HSE run on triclinic PdSeICl (space group P-1) finished: theoretical band gap = 1.4 eV
r²SCAN run on Mn3Fe8Si5 (space group Pm-3m) finished: theoretical band gap = 0.0 eV